Formula, Symmetry, System, Functional, Remark, Result
wurtzite CoO(0001) with 5.7 bridging OH per nm² (a model of cobalt's native oxide) versus amorphous SiO2 with 4.1 OH per nm², -, "initial uptake of tricarbonyl(trimethylenemethane)ruthenium after the inhibitor acetylacetone (enol) (100 Pa; a full layer wherever it stays), 10 Pa precursor partial pressure", transition-state theory on r2SCAN+rVV10 (no better than guessing on published processes), "this method missed its lab check on sticking probabilities; first steps on ideal surfaces, not a film's selectivity; one patch of a glass that a learned potential made; the limits are for a further step that takes 1 s or no time; the reference surface relaxed to a lower form; the slab has a lower form; this approach missed its lab check on selectivity; uptake on oxidised Co is rough", lower limit of log10(uptake rate on oxidized Co / uptake rate on SiO2) at 250 °C -15.0; lower limit of log10(uptake rate on oxidized Co / uptake rate on SiO2) at 350 °C -12.4; upper bound of the log10 uptake-rate ratio of oxidised Co to SiO2 at 250 °C -13.5; upper bound of the log10 uptake-rate ratio of oxidised Co to SiO2 at 350 °C -9.2
Pd, "Fm-3m, no. 225", "cadmium impurity atom on the (111) facet, (557) vicinal, no reconstruction, ⟨110⟩/{100} steps, terrace width 13.4 Å, Cd terrace adatom (fcc hollow), Cd–Cd separation 8.2 Å along the step direction", PBEsol, -, z − z(unrelaxed terrace) 2.14 Å; shortest Cd-Pd interatomic distance 2.67 Å
the reaction CHCHCHCHC* → CHCCHCHC* + H* on Ni(111), -, -, r2SCAN+rVV10//rev-vdW-DF2, not checked against measurements, "reaction energy relative to isolated adsorbed species, without coadsorbate interactions -0.09 eV"
a-In–Ga–Zn–O with cation ratio In:Ga:Zn = 2:1:1, -, interstitial H (charge -1; with two electrons trapped on metals), r2SCAN, "not checked against measurements; a learned potential made the glass; without the cell's charged background, about 0.2 eV higher per unit of positive charge; with the core hole its sign may differ; most sites may ionize in a larger cell; some sites aren't minima in HSE06; most sites include a lasting rearrangement of the glass; most sites are probably less stable than at charge +1", "initial-state O 1s binding energy shift (averaged over non-hydroxyl O within 4 Å of the defect, relative to the same atoms in the defect-free structure, mean of 27 sites) -0.07 eV; initial-state chemical shift of the O 1s binding energy (average for O up to 4 Å from the defect, OH groups excluded, relative to their own defect-free values, lower end of the range over 27 sites) -0.29 eV; O 1s core-level shift ΔEB in the initial-state approximation, averaged over O within 4 Å of the defect excluding hydroxyl groups and referenced to those atoms without the defect (highest value among 27 sites) 0.24 eV"
neutral O atom interacting with a neutral Se atom in vacuum, -, "lowest potential curve found, separated-atom asymptote set to zero", scalar-relativistic ωB97M-V, not checked against measurements, E_int at R = 0.45 Å 764.2 eV; E_int at R = 0.5 Å 561.0 eV; E_int at R = 0.6 Å 321.8 eV; E_int at R = 0.7 Å 194.3 eV; E_int at R = 0.8 Å 114.8 eV; E_int at R = 0.9 Å 64.81 eV
ferroelectric orthorhombic HfO2, -, H interstitial, HSE06, a lower state may be missing; the host's gap may be too narrow, trap level Et − Ev (1+/1-) 4.05 eV; trap depth Ec − Et (1+/1-) 2.03 eV
wurtzite AlN co-doped with Ca (4.17% of cation sites) and Sn (4.17% of cation sites), -, "relaxed lattice parameters and positions (zero stress), one Al44Ca2Sn2N48 SQS, no configurational averaging", r2SCAN+rVV10, -, effective coordination of N atoms 3.9; average first-shell bond length of N 1.902 Å
OH-terminated amorphous Al2O3 (7.2 OH nm⁻²), -, "reaction O-H* + MoO2Cl2 → O-MoO2Cl* + HCl at a full inhibitor layer of trichloro(propyl)silane (bound by Si(nPr)Cl3 + H* → SiC3H7Cl2* + HCl; 2.7 per nm²), slab cell with a surface area of 1.11 nm²", optB88-vdW//r2SCAN+rVV10, not checked against measurements; one patch of a glass that a learned potential made; the separated products may be too high; the slab has a lower form, reaction energy between isolated reactants and isolated products 0.22 eV
Cu2O, Pn-3m, Sn on Cu's site, HSE06, -, ZPL energy for hole capture by the 0 charge state 1.28 eV; Franck–Condon relaxation energy on hole trapping by the 0 charge state 0.14 eV; average vibrational quantum for hole capture by a center of charge 0 50 meV; classical energy barrier for hole capture by multiphonon emission at charge 0 2.40 eV; emission peak energy for radiative hole capture in charge state 0 1.15 eV; free-to-bound emission linewidth at 300 K (hole capture in charge state 0) 0.23 eV
gaseous HfCl3(CO), -, name: carbonyltrichlorohafnium, ωB97M-V//ωB97X-D3(BJ), not checked against measurements, EA_ad 2.15 eV
"TiSi(210) surface reaction SiClI3* → SiI3* + Cl* (Si-terminated slab, cell edges b < c < a)", -, -, optB88-vdW//rev-vdW-DF2, the same calculation in rev-vdW-DF2 missed its lab check; an earlier saddle may be higher; it probably has a faster way to split; no saddle was found on the path, energy of the highest point on the proposed path relative to the gas-phase reactant -2.37 eV
reaction TaCp2* → Ta(Cp)* + (Cp)* on Si-terminated TaSi2(10-12), -, -, rev-vdW-DF2, "the surface itself rearranges; the barrier may be far too high, as the path may not begin at the reactant's lowest pose", "transition-state Ta–C bond length for the bond being broken 2.75 Å; ν‡ (magnitude of the imaginary frequency, fixed slab) 167 cm^-1; net atomic Bader charges summed over the adsorbate in the transition state -0.05 e; ZPE difference between transition state and initial state -0.03 eV"
P2O5-SiO2 glass with an atomic ratio Si:P of 8:1 (model composition Si32P4O74), -, "reaction P=O + NH3 → P(NH2)-OH of one molecule with one P=O bond, lowest located in a site search for this bond type", r2SCAN on r2SCAN+rVV10 geometries, the same calculation in r2SCAN+rVV10 missed its lab check on reaction energies; the glass is a bond-switching model, "reaction energy ΔE referenced to the isolated molecule and the bare glass, negative if favorable 0.26 eV"
"TiN/o-Hf0.5Zr0.5O2/TiN stack in short circuit ((001)-oriented Pca2_1 film, Ti-terminated (111) electrodes)", -, "8 cation planes thick, ordered alloy, rock-salt TiN strained to fit the film, abrupt single-domain model, polarization counted from cubic fluorite, with 1/6 O removed for each outermost cation at its top interface", RPBE on r2SCAN+rVV10 geometries, "not checked against measurements; a band edge is near the Fermi level in r2SCAN+rVV10, so carriers may spill into the film", "average electron barrier of the two contacts, poled up minus poled down -0.08 eV"
gaseous CFClI⁻, -, "singlet, anion of: chlorofluoroiodomethyl radical", ωB97X-D3(BJ), -, r(C-F) 1.359 Å; r(C-Cl) 1.886 Å; r(C-I) 2.425 Å; Cl–C–F angle 102 deg; Cl–C–I angle 102 deg; F–C–I angle 101 deg
porous low-k organosilicate glass (SiCOH) with two methyl groups per three Si atoms (simulated as Si27C18O45H54), -, "reaction Si-CH3 + HCl → Si-Cl + CH4 of one molecule with one Si-CH3 bond, for one 1.84 Å Si–C bond selected for low product energy, attacked Si coordinated by 3 O and 1 C, leaving C by 3 H and 1 Si, at 110°, 111° and 111° to the breaking bond", PBE0-D3(BJ) on r2SCAN+rVV10 geometries, not checked against measurements; the glass is a bond-switching model, energy of the unreacted molecule adjacent to the bond vs. the isolated molecule and guest-free glass -0.43 eV
gaseous HfBr, -, name: hafnium monobromide, ωB97M-V without VV10//ωB97X-D3(BJ), not checked against measurements, mean static electronic polarisability 15.1 Å³
the reaction WOF2* → WF2* + O* on Si-terminated tetragonal WSi2(112), -, -, rev-vdW-DF2, -, "transition-state W–O bond length for the bond being broken 2.74 Å; ν‡ (magnitude of the imaginary frequency, fixed slab) 55 cm^-1; net atomic Bader charges summed over the adsorbate in the transition state -1.58 e; ZPE difference between transition state and initial state -0.01 eV"
MoF3(ads) → MoF2(ads) + F(ads) on Si-terminated Mo5Si3(110), -, -, RPBE//rev-vdW-DF2, this method puts whole depositions too far uphill, "reaction energy relative to isolated adsorbed species, without coadsorbate interactions -0.53 eV"
free-standing rock-salt (Fm-3m) MgO(110) slab with 10 cation layers, -, "biaxially strained by +2%, no adsorbates", one-shot HSE06 on r2SCAN+rVV10 orbitals and geometries, this method missed its lab check; the k-mesh can miss a band edge, bulk-referenced ionization potential (average of the two surfaces) 6.51 eV
C, Fd-3m, "B on C's site next to Si on C's site, in its lowest form at each charge", HSE06, -, "formation energy relative to the unstrained crystal at -1.5% hydrostatic volume strain, charge +1, Fermi energy at the valence band edge 439 meV; formation energy relative to the unstrained crystal at +1.5% hydrostatic volume strain, charge +1, Fermi energy at the valence band edge -432 meV; change in defect formation energy at -2% biaxial strain in the (001) plane, most favorable orientation, charge state +1, Fermi level at the VBM 1106 meV; change in defect formation energy at +2% biaxial strain in the (001) plane, most favorable orientation, charge state +1, Fermi level at the VBM -817 meV; ΔE_form (-1% strain, uniaxial stress ∥ [110], q = +1, EF at VBM, most stable orientation) 226 meV; ΔE_form (+1% strain, uniaxial stress ∥ [110], q = +1, EF at VBM, most stable orientation) -248 meV"
Ru, "P63/mmc, no. 194", B interstitial migration, r2SCAN, this method missed its lab check on diffusivities, migration barrier for 3D diffusion without ZPE correction 1.99 eV; ZPE-corrected migration barrier for 3D diffusion 1.95 eV
wurtzite AlN, "P63mc, no. 186", "pair made of an Al-site vacancy and Zr incorporated on the Al sublattice, global-minimum configuration found for each charge state", r2SCAN, not checked against measurements, "trap level Et − Ev (0/1-) 1.44 eV; pressure derivative of the (0/-1) level position above the valence-band maximum -1 meV/GPa; pressure dependence of the (0/-1) level depth below EC, d(EC − ET)/dP 43 meV/GPa"
sinoite (Si2N2O), -, "pair made of the H interstitial and an O-site vacancy, charge +1, Cs symmetry, local vibrational mode: the 2nd highest of 2, a bend or wag of H across its bonds to Si and Si, in a phonon gap", r2SCAN, the H fills the vacancy, mode kinetic energy fraction on the defect H 0.66; squared amplitude of the normalized mass-weighted eigenvector on a Si atom 1.70 Å from the defect H 0.03; squared amplitude of the normalized mass-weighted eigenvector on a Si atom 1.71 Å from the defect H 0.02